Simulation summary

Calculations on Ba$_3$RuO$_5$ (space group No. 58) with r²SCAN yield a calculated band-gap energy of 0.00 eV.

With r2SCAN+U, we obtain for BiFe2AsO6 (space group Cmc21) a total magnetic moment per atom of 0.00 μB/atom.

Calculations on the (010) surface of SbAsS3 (space group P21/c) with r2SCAN+rVV10 yield a specific surface energy of 0.17 J m-2.

With r²SCAN, we obtain for CuMnFeO$_3$ (space group No. 11) a density of 5.47 g/cc, a decomposition energy (negative if stable) of 111 meV per atom and an atomisation energy per atom of 4.84 eV atom⁻¹.

With r2SCAN+DMFT at 600 K with a fixed double counting, paramagnetic, we obtain for Ta3FeRu4 (space group Pbam) (double counting: fixed, bands: r2scan, kelvin: 600) a DMFT bandgap E$_g$ in the PM phase of 0.0 eV, a m*/m$_{DFT}$ from DMFT of 1.40, a Sommerfeld coefficient γ per formula unit from DMFT of 15.3 mJ/(mol K²), a max. long-lived local moment m$_z$ (DMFT, PM phase) of 0.60 Bohr magnetons and a maximum DMFT instantaneous local moment √⟨m_z²⟩ of 1.80 Bohr magnetons.

With r2SCAN+U, we obtain for Fe$_2$Si$_2$O$_7$ (space group No. 12) a compression modulus of 186 GPa.

With r2SCAN+U+rVV10, we obtain for CoSnO4 (space group Pnma) a V/N of 10.6 Å³ per atom.

Calculations on BaCu3Ga5 (space group P4/mbm) with r²SCAN yield a total magnetic moment per atom of 0.00 μB/atom.

Calculations on Mg$_2$Ti(CN$_2$)N$_2$ (space group No. 15) with r2SCAN+rVV10 yield a total magnetic moment per atom of 0.00 μB/atom.

Calculations on CoPd5In9 (space group P31m) (double counting: fixed, kelvin: 600) with PBEsol+DMFT at 600 K with a fixed double counting, paramagnetic yield a DMFT bandgap E$_g$ in the PM phase of 0.0 eV, a m*/m$_{DFT}$ from DMFT of 1.20, a Sommerfeld coefficient γ per formula unit from DMFT of 12.0 mJ/(mol K²), a max. long-lived local moment m$_z$ (DMFT, PM phase) of 0.30 Bohr magnetons and a maximum DMFT instantaneous local moment √⟨m_z²⟩ of 1.46 Bohr magnetons.

Calculations on Ce$_2$MnN$_3$ (space group No. 71) with r²SCAN yield a density of 7.60 g/cc, a decomposition energy (negative if stable) of -108 meV per atom, an atomisation energy per atom of 5.74 eV atom⁻¹ and a N(E$_F$) of 0.70 per eV per atom.

Calculations on Sc$_2$NbO$_5$ (space group No. 58) with r²SCAN yield a V/N of 13.0 Å³ per atom.

With r2SCAN+rVV10, we obtain for NiCoTe$_3$ (space group No. 74) a formation energy from the elements of -0.20 eV atom⁻¹.

Calculations on Fe$_2$ScSbS$_5$ (space group No. 2) with r2SCAN+rVV10 yield a largest atomic magnetic moment of 3.20 Bohr magnetons, a magnetization of 0.01 T and a modulus of the electron spin polarization P(E$_F$) of 53 %.

With r2SCAN+rVV10, we obtain for Ba$_6$Si$_2$OS (space group No. 14) a calculated band-gap energy of 0.89 eV.

With HSE, we obtain for half-Heusler YNiSb a calculated smallest direct band-gap energy E$_g$,dir of 1.50 eV.